Simulation summary

* strontium-doped ZrO₂, antipolar orthorhombic phase (Pbca), 3.12% of cation sites doped, 1.56% of oxygen sites vacant as compensation, clamped to the polar phase's (111) plane at +3% biaxial strain, in its own lowest orientation, one quasi-random Zr31SrO63 cell: PBEsol (remark: not checked against measurements) smallest pseudocubic lattice constant 5.116 angstrom, intermediate pseudo-cubic cell parameter 5.151 angstrom, longest cell edge in the pseudocubic setting 5.325 angstrom
* HCl on clean monoclinic WO₃(001), coverage 0.92 per nm², intact: RPBE-D3//r²SCAN+rVV10 (remark: not checked against measurements) ΔE_ads (negative means binding) -0.38 eV
* aqueous complexation equilibrium Cu(H₂O)₄⁺ + C₃H₁₀N₂ = Cu(C₃H₁₀N₂)(H₂O)⁺ + 3 H₂O, ligand, in any protonation state: 1,3-diaminopropane: ωB97M-V/SMD//B3LYP-D4 with 12 explicit outer waters (remark: this method missed its lab check; the method's mean absolute error on like measurements is 1.8 log units) binding constant expressed as log10 K at 25 °C 7.2, standard reaction Gibbs energy at 25 °C -40.8 kJ mol⁻¹
* orthorhombic IrSi [No. 62], freestanding nanowire (growth direction [010], diameter 0.74 nm), 10 atoms per repeat, as Ir5Si5, 300 K, current along the wire: PBEsol on rescaled r²SCAN geometries (remark: not checked against measurements; functionals differ widely on its moments; its moments gain little, and may vanish with more k-points) conductance in the ballistic limit 3.90 G₀, specific ballistic conductance Gb/A 0.700 ×10¹⁵ S/m², ratio of ballistic conductance per cross-sectional area to that of the bulk 1.01, conductivity normalised by its bulk value at the same constant τ 0.691
* gas-phase dissociative attachment (e + HfF₄(OH₂) → H₂O + HfF₄⁻): B2GP-PLYP-D3(BJ)//ωB97X-D3(BJ) (remark: not checked against measurements) 0 K thermochemical threshold energy 0.36 eV
* gas-phase dissociative ionization e⁻ + SnH2(OMe2) → SnH(OMe2) + H⁺ + 2 e⁻: ωB97M-V//ωB97X-D3(BJ) (remark: not checked against measurements) 0 K thermochemical threshold energy 16.22 eV
* H-terminated Si(100)-(2×1), one H per dimer atom, etch step (*Si)2(*SiH)SiH + H2O(g) + H2O(g) → (*Si)2(*SiH)Si(OH) + H2(g) + H2O(g) (H2O replacing H, with a second H2O as the proton's relay), 1.18 nm² cell: transition-state theory on ωB97M-V//r²SCAN+rVV10 with a CCSD(T) cluster correction (remark: r2SCAN+rVV10 missed its lab check on barriers) log10 of the first-order rate constant in s⁻¹ for reaction of the adsorbed reactant at 25 °C -15.4, log10 of the first-order rate constant in s⁻¹ for reaction of the adsorbed reactant at 250 °C -4.5, log10 of the first-order rate constant in s⁻¹ for reaction of the adsorbed reactant at 600 °C 1.2
* Ru(0001) (clean surface), (1,3-cyclohexadiene)(p-cymene)ruthenium adsorbed on a full inhibitor layer of acetic acid (bound by AcOH → C2H3O2* + ½ H2; 7.6 per nm²), 1.57 nm² cell: r²SCAN+rVV10 smallest adsorbate–inhibitor H–H separation 2.14 angstrom, precursor Ru height above the top non-hydrogen atom of the undisturbed layer 4.9 angstrom, Bader net charge of the adsorbate 0.01 e